DFT results

According to r²SCAN+rVV10, the band of the O-H stretch of weakly hydrogen-bonded OH bonded to Si (the 3rd highest in wavenumber of 3 such; one mode per cell) at the reacting site after the step O-H* + HfCp2Cl2 → O-Hf(C5H5)2Cl* + HCl on α-cristobalite SiO2(101) with 4.9 single silanols per nm² (1.6 nm² cell) (remark: not checked against measurements; the product may have lower forms) has an infrared band strength per cell for out-of-plane polarisation of 100 km/mol.